First-principles data

Calculations on Pb2SiO4 [I4/mmm] with r2SCAN meta-GGA yield an enthalpy of formation of -1.80 eV atom⁻¹. Experiment gives Pb2SiO4 (phase not stated) a formation enthalpy of -312.7 kcal/mol, or -1.937 eV/atom (298 K).
Calculations on Al6 As1 P5 [C222, No. 21] with PET-OMAD-S (machine-learned potential) yield an enthalpy of formation of -0.54 eV atom⁻¹.
Calculations on Au4ZrS4 [I-42m] with DFT-LDA yield an enthalpy of formation of -0.37 eV atom⁻¹.
Calculations on Ga3Bi3Te4Se2 [P-1] with MACE-MPA-0 (machine-learned potential) yield an enthalpy of formation of -0.27 eV atom⁻¹.
With DFT (PBEsol), we obtain for C1 N1 Ta1 V3 [Imm2, No. 44] an enthalpy of formation of -0.69 eV atom⁻¹.
With HSE06 hybrid DFT, we obtain for Mg1 Nb1 Pt2 [P4/mmm, No. 123] an enthalpy of formation of -0.87 eV atom⁻¹.
Calculations on In2GaAlAs4 [P3m1] with BEEF-vdW yield an enthalpy of formation of -0.28 eV atom⁻¹.
With DFT-LDA, we obtain for Mg3 Se4 Sn1 [P4/mmm, No. 123] (remark: doubtful: it includes the strain energy of another functional's geometry) an enthalpy of formation of -1.01 eV atom⁻¹.